Simulation summary

rVV10 gives a nitrogen substitutional on sulfur in trigonal TiPtSTe3 in P3m1 (1 in every 4 substituted) a substitution energy of 0.87 eV. PBEsol gives triclinic Ni12AlAgCu2 in P-1 (remark: doubtful: it relaxed to a cell whose proportions differ from the given one's by over 8%) a net moment of 0.30 μB/atom. PBEsol predicts that the monoclinic In2HfSiO7 (010) surface in Cm (8.8-Å-thick slab) has a surface energy of 1.01 J/m2. r²SCAN gives tetragonal Nb3Ru4Al in P4/mmm a computed band gap of 0.00 eV. BEEF-vdW gives MgIn8Bi6 in R-3 a density of states within about 0.4 eV of the Fermi level of 0.447 states/eV per atom. SCAN+rVV10 predicts that a neutral yttrium antisite on the calcium site in cubic CaYAgIn in F-43m (supercell size: 32 atoms, reference: pure elements) (remark: doubtful: it includes the strain energy of another functional's geometry) has a defect formation energy of -0.31 eV. PBEsol predicts that a neutral O vacancy (2-fold site) in BiCoO3 in Pnma (40-atom cell) has a density of states within about 0.4 eV of the Fermi level of 0.570 states/eV per atom, a spin polarisation near the Fermi level of -18.58 % and a largest spin moment on one atom of 1.994 μB. TASK gives RbCl2 in I4/mmm a computed band gap of 3.62 eV.